{"compound": "low-density amorphous InGaZnO4 (5.24 g/cm³)", "system": "O atom (bonded to 2 In and 1 Zn; 3.99 Å from the defect) at interstitial H (charge +1; as a hydroxyl; nearest metals Ga at 2.3 Å, Zn at 2.6 Å, Zn at 2.8 Å, Ga at 3.3 Å and In at 3.5 Å)", "method": "r²SCAN", "remark": "not checked against measurements; a learned potential made the glass; without the cell's charged background, about 0.2 eV higher per unit of positive charge; with the core hole its sign may differ", "O 1s XPS binding energy shift (initial-state approximation) referenced to the mean of all O sites in the defect-free film [eV]": -0.38, "O 1s BE shift (initial state only, same atom, defective minus pristine) [eV]": 0.08}
{"compound": "amorphous SiO2 surface with an OH density of 4.1 nm⁻²", "system": "reaction [C4H10O3P]* + Mo(PhEt)2 → [C4H10O3P]Mo(PhEt)* + PhEt (Mo(PhEt)2 = bis(ethylbenzene)molybdenum) at a full inhibitor layer of butylphosphonic acid (bound by BuPO3H2 + OH* → PC4H10O3* + H2O; 3.4 per nm²), less one molecule per cell,, A = 1.45 nm² per cell", "method": "rev-vdW-DF2//r2SCAN+rVV10", "remark": "not checked against measurements; one patch of a glass that a learned potential made; the slab has a lower form", "ΔE, separated reactants → separated products [eV]": 2.56}
{"compound": "monoclinic HfO2", "space_group": "P21/c", "system": "Ru on Hf's site, charge +2, spin 1, about C1 symmetry, nucleus: Hf with 7 O at 2.03 to 2.23 Å, 3.43 Å from the atom with the most spin", "method": "DD-PBE0 on HSE06 geometries", "integrated spin magnetization in the atom's Voronoi volume [electrons]": 0.002}
{"compound": "gaseous CoCp(OH2)⁻", "system": "doublet, rearranged, anion of: aqua(cyclopentadienyl)cobalt", "method": "ωB97X-D3(BJ)", "q_Hirshfeld(Co) [e]": -0.01, "Hirshfeld spin population on the Co atom": 0.97}
{"compound": "solid Sc(iPr-guan)3", "system": "molecular crystal, space group P-1, Z = 2 in the primitive cell", "method": "r2SCAN+rVV10//rev-vdW-DF2", "remark": "the same calculation in rev-vdW-DF2 missed its lab check on differences between like compounds; melting and decomposition are ignored", "log10 vapour pressure (Pa) at 25 °C": -9.5, "log10 vapour pressure (Pa) at 175 °C": -0.4, "log10 vapour pressure (Pa) at 225 °C": 1.4, "log10 vapour pressure (Pa) at 275 °C": 2.8, "sublimation point at 1 Torr [K]": 523}
{"compound": "Ru(0001)-(2×2) with 0.25 ML of O in hcp sites", "system": "Al atom (bonded to 3 Cl, and to O of the surface) of intact adsorbed AlCl3, coverage 0.99 × 10¹⁴ cm⁻²", "method": "RPBE ΔSCF on r2SCAN+rVV10 geometries", "remark": "its lab check passed, but had no case like this; its calibration, in a metal, may not carry over", "Al 2p3/2 core-level binding energy relative to E_F (calibrated against one experimental peak) [eV]": 74.34}
{"compound": "nitrogen incorporated in place of oxygen in an amorphous Ga-Zn-O network (Ga-to-Zn ratio of 1 to 1)", "system": "3-fold O site, pre-defect distances 1.80/1.83 Å to Ga and 1.95 Å to Zn", "method": "HSE06 (relaxed in HSE06)", "remark": "a learned potential made the glass; not checked against measurements, and a related check on crystals missed; one site in one model", "defect correlation energy U_eff [eV]": 0.58}
{"compound": "AlBr3 adsorbed on Mo(111)", "method": "RPBE//rev-vdW-DF2", "remark": "the same calculation in rev-vdW-DF2 missed its lab check; some starts fell apart, so it may be short-lived", "adsorbate binding energy (negative = attractive) [eV]": -3.06, "E_f [reference phases: Al(s), HBr(g), H2(g)] [eV]": -5.97}